Simulation summary

Calculations on the band of the rock of CH3 bonded to Si (mixed with the bend of OH bonded to Si; antisymmetric Si-C stretch of CH3 bonded to Si; the highest in wavenumber of 3 such; 11 modes per cell) on amorphous SiO2 with 2.1 OSiMe3 and 2.1 OH per nm² (1.5 nm² cell) with DFT (PBEsol) (remark: such values missed their lab check in r2SCAN+rVV10; one small patch, and a learned potential made the glass) yield an intensity-weighted mean harmonic frequency of 841 cm^-1.
Calculations on the band of the rock of GeH3 bonded to Si (mixed with the motion of the slab's own bonds; 2 modes per cell) at the reacting site before the step GeH3* → GeH* + H2(g) (at two bonded surface atoms (Si-GeH3 and Si-H)) on otherwise H-terminated Si(110) (1.3 nm² cell) with r2SCAN+rVV10 yield an intensity-weighted mean harmonic frequency of 481 cm^-1 and a harmonic frequency with H replaced by D of 396 cm^-1.
With rev-vdW-DF2, we obtain for the band of the rock of NH2 bonded to Ga (mixed with the wag of NH2 bonded to Ga; the 2nd highest in wavenumber of 3 such; 4 modes per cell) on GaN(0001), with NH2 on three in four of the top Ga atoms and NH3 on the rest (1.0 nm² cell) (remark: the slab has an unscreened polarization field) an intensity-weighted mean harmonic frequency of 816 cm^-1.
Calculations on Si on Zr's site next to interstitial O in monoclinic ZrO2 in P21/c (charge 0, at a 3-fold site of O, C1 symmetry, local vibrational mode: the highest of 2, mainly a stretch of O-O) with HSE06 at r2SCAN's lattice (remark: its lab check passed, but had no case like this; the structure may be metastable in r2SCAN) yield a mode frequency (harmonic) of 1053 cm^-1.